r2SCAN+U gives ordered Cs0.5K0.5NiF3 (P4/mmm) a net magnetic moment of 0.00 μB per atom.

DFT-r2SCAN predicts that BaMg4GeSi2 (P4/mmm) has a net magnetic moment of 0.00 μB per atom.

DFT-PBE predicts that Pb2Pd3S2 (Cmmm) has a net magnetic moment of 0.00 μB per atom.

DFT-r2SCAN gives SrCu5Sb3 (Cmcm) a net magnetic moment of 0.00 μB per atom.

DFT-r2SCAN predicts that BeLi2N8Si5 (P1) has a net magnetic moment of 0.00 μB per atom.

r2SCAN+rVV10 gives RaAg2SnTe4 (C2221) a net magnetic moment of 0.00 μB per atom.

DFT-r2SCAN gives BN5Sr2 (P-6m2) a net magnetic moment of 0.00 μB per atom.

r2SCAN+rVV10 predicts that Rb4Nb3VO12 (I4mm) has a net magnetic moment of 0.00 μB per atom.

DFT-r2SCAN predicts that silver selenide (Ag2Se) (Cmcm) has a net magnetic moment of 0.00 μB per atom.

DFT-PBE predicts that NiScSi (Pnma) has a net magnetic moment of 0.00 μB per atom.

DFT-r2SCAN predicts that PdPb5Bi2 (I4/m) has a net magnetic moment of 0.00 μB per atom.

DFT-PBE predicts that IrTe3U5 (P6_3/mcm) has a net magnetic moment of 0.80 μB per atom.

DFT-r2SCAN predicts that F4MoNa (I4_1md) has a net magnetic moment of 0.00 μB per atom.

r2SCAN+U gives Na2CoF4 (Fd-3m) a net magnetic moment of 0.00 μB per atom.

rev-vdW-DF2 gives YTe3 (Cmcm) a net magnetic moment of 0.00 μB per atom.

r2SCAN+U predicts that hexagonal perovskite RbCoCl3 (P63/mmc) has a net magnetic moment of 0.00 μB per atom.

DFT-r2SCAN gives AuBiIn3 (P4/nmm) a net magnetic moment of 0.00 μB per atom.

DFT-HSE06 gives Cs2HgPdCl6 (I4/mmm) a net magnetic moment of 0.00 μB per atom.

DFT-PBE gives EuInPt2 (Cmc2_1) a net magnetic moment of 0.00 μB per atom.

r2SCAN+U predicts that CrLa2O6V (P2_1/c) has a net magnetic moment of 0.10 μB per atom.

HSE06+D3 gives BiRb (P2_12_12_1) a net magnetic moment of 0.00 μB per atom.

DFT-r2SCAN predicts that B6GdSc2 (P6/mmm) has a net magnetic moment of 0.83 μB per atom.

DFT-r2SCAN predicts that YPdSi (P-6m2) has a net magnetic moment of 0.00 μB per atom.

DFT-PBE gives Cl2CrITl (I4/m) a net magnetic moment of 0.00 μB per atom.

r2SCAN+rVV10 predicts that K2TiAt2I4 (P4/mnc) has a net magnetic moment of 0.00 μB per atom.

r2SCAN+U predicts that CoO6SnW (P4_2nm) has a net magnetic moment of 0.00 μB per atom.

DFT-r2SCAN gives GeMnRuV (F-43m) a net magnetic moment of 0.00 μB per atom.

DFT-r2SCAN gives InPt2Ti2 (P4_2/mnm) a net magnetic moment of 0.00 μB per atom.

r2SCAN+rVV10 gives LuN3W (Pna2_1) a net magnetic moment of 0.00 μB per atom.

HSEsol gives Cl3CuRb2 (Pnma) a net magnetic moment of 0.00 μB per atom.

r2SCAN+D4 predicts that BiTe2Br4 (P-1) has a net magnetic moment of 0.00 μB per atom.

DFT-r2SCAN predicts that InPtY (Pnma) has a net magnetic moment of 0.00 μB per atom.